| Formula | Space group | Theory | Absorption cross section per unit volume of a small sphere in water from 400 to 700 nm [μm²/μm³] | Absorption cross section per unit volume of a small sphere in water from 700 to 1350 nm [μm²/μm³] |
|---|---|---|---|---|
| Y6Rh5Zn | Immm | r2SCAN | 24 | 6.1 |